1. rhombohedral Mn6STe5 (R3), +0.8% uniaxial strain along [11-20]: PET-OMat-S (machine-learned potential) E_strained − E_unstrained 0.238 meV atom⁻¹, uniaxial stress (tension positive) 0.444 GPa
2. trigonal MoNbS6Ti (P3m1), +2% biaxial strain in the (0001) plane, other dimensions held: r2SCAN+D3(BJ) mean nearest-neighbour (NN) spacing 2.452 angstrom, minimum first-shell distance around Ti 2.438 angstrom, maximum distance from Ti to its first-shell neighbors 2.439 angstrom